scandium tungsten molybdenum oxide Sc7WMo12O48 (space group P1) by r2SCAN => calculated density 3.26 g cm⁻³, energy relative to competing phases 29 meV per atom, cohesive energy 6.11 eV per atom
PmIrSi2 (space group Cmcm) by r2SCAN => calculated density 8.79 g cm⁻³, energy relative to competing phases 5 meV per atom, density of states at the Fermi level 0.44 per eV per atom